Formula; System; Method; Remark; log₁₀[P/(mol m⁻¹ s⁻¹ Pa⁻¹)] (that cell, dilute gas, 25 °C); log₁₀[P/(mol m⁻¹ s⁻¹ Pa⁻¹)] (that cell, dilute gas, 200 °C); log₁₀[P/(mol m⁻¹ s⁻¹ Pa⁻¹)] (that cell, dilute gas, 400 °C); log₁₀[P/(mol m⁻¹ s⁻¹ Pa⁻¹)] (that cell, dilute gas, 900 °C)
low-density amorphous SiO2; one CO molecule, single-cell bottleneck, ring: 10 Si + 10 O, centre to nearest atom of unperturbed glass: 2.86 Å, shortest contact: O–O 2.92 Å; transition-state theory on r2SCAN+rVV10; "not checked against measurements; the glass is a bond-switching model; uncertain by an order of magnitude or more; a real film may be far more permeable"; -12.1; -12.8; -13.1; -13.3
amorphous SiOC (9 at.% C, no H, modeled as Si42C10O64); one triplet O2 molecule, at the bottleneck of one cell, ring of 6 Si, 1 C and 5 O atoms, centered 1.7 Å from the nearest atom of the unperturbed glass, shortest contact O–O 2.31 Å; transition-state theory on r2SCAN+rVV10; "not checked against measurements; the glass is a bond-switching model; the search can miss sites where the gas takes an electron or reacts; uncertain by an order of magnitude or more; a real film may be far more permeable"; -52.8; -39.2; -32.2; -25.0